formula; system; method; remark; result
As in place of one W atom 5.1 Å below the Si-terminated tetragonal WSi2(112) surface; -; RPBE on rescaled rev-vdW-DF2 geometries; the same calculation in rev-vdW-DF2 missed its lab check on pure metals; ΔE_sub (As from AsH₃(g) − 3/2 H₂(g), W to W(s)) 3.89 eV
substitutional Si at the Al site 5.5 Å below the Al-terminated γ-TiAl(110) surface; indexing convention: 4 atoms per unit cell; r2SCAN+rVV10 on rescaled rev-vdW-DF2 geometries; "the same calculation in rev-vdW-DF2 missed its lab check on pure metals; the slab may have a lower magnetic state"; Si-for-Al substitution energy vs. solid silicon and aluminum -0.36 eV
Al/Co-terminated CoAl(110) with one Al atom 4.1 Å below the surface replaced by Pt; -; BEEF-vdW on rescaled rev-vdW-DF2 geometries; "the same calculation in rev-vdW-DF2 missed its lab check on pure metals; run without spin, though it may be magnetic"; Pt-for-Al substitution energy vs. solid platinum and aluminum 1.90 eV
single Si dopant replacing a host atom 2.3 Å under the Pd(111) surface; -; r2SCAN+rVV10 on rescaled rev-vdW-DF2 geometries; the same calculation in rev-vdW-DF2 missed its lab check on pure metals; "Si-for-Pd substitution energy vs. solid silicon and palladium -2.08 eV; E_seg (vs. equivalent site 4.5 Å deep, negative when this site is preferred) -0.08 eV"
Sn-doped stepped Mo(321) (one dopant atom on the Mo site 2.3 Å below the surface); -; rev-vdW-DF2; this method missed its lab check on pure metals; "formation energy of substitutional Sn on the Mo site (relative to bulk solid α-Sn and Mo) 0.94 eV; E_seg (vs. equivalent site 4.0 Å deep, negative when this site is preferred) 0.22 eV"
substitutional Cl at a top-layer Si site of the Si-terminated IrSi(011) surface; cell edges b₀ < a₀ < c₀, Cl sits off the site in the optimized structure; rev-vdW-DF2; this method missed its lab check on pure metals; energy to replace one silicon atom with chlorine, referred to gaseous HCl less half a molecule of H₂ and to solid silicon 1.25 eV
single In-for-Co substitution 3.8 Å under the terminating Si plane of CoSi₂(111); -; rev-vdW-DF2; "this method missed its lab check on pure metals; the thin clean slab is slightly more stable with its upper planes slid; metastable, as a structure with a displaced host atom lies lower"; substitution energy of In for Co (In referenced to gas-phase InH₃ minus 3/2 H₂, Co to ferromagnetic bulk Co) 1.92 eV
Cl in place of one Ru atom 0.8 Å below the stepped Ru(10-15) surface; Cl relaxes off the site; BEEF-vdW on rescaled rev-vdW-DF2 geometries; "the same calculation in rev-vdW-DF2 missed its lab check on pure metals; metastable, as the impurity lies lower away from the site"; "energy to replace one ruthenium atom with chlorine, referred to gaseous HCl less half a molecule of H₂ and to solid ruthenium 0.16 eV; E_seg (vs. equivalent site 3.9 Å deep, negative when this site is preferred) -4.24 eV"